Calculated properties

Task: estimate the r2SCAN+rVV10 result for Sb$_{4}$ScTi$_{3}$ (Fmmm, #69).
Answer: mean atomic volume 20.8 Å^3/atom

Task: estimate the DFT-r2SCAN result for the (10$\bar{1}$4) surface plane of C$_{2}$HfNb (R$\bar{3}$m, #166).
Answer: workfunction 3.57 eV

Task: estimate the r2SCAN+rVV10 result for CoS$_{6}$Ta$_{2}$ (P$\bar{1}$, #2).
Answer: magnetic moment per atom 0.00 Bohr magnetons per atom

Q: What does DFT-r2SCAN give for InN$_{4}$TaZr (P4$_{1}$22, #91)?
A: The mean atomic volume is 13.2 Å^3/atom.